First-principles data

Compound  Symmetry  System  Functional  Energy of substitution [eV]
HfTi3Mo4C8  P-1  N substituting for C (site 2 of 3), 1 in 24  GGA-PBEsol  -1.47
Li3N  P6/mmm  C substituting for N, 1 in 8  SevenNet-0 (machine-learned potential)  3.52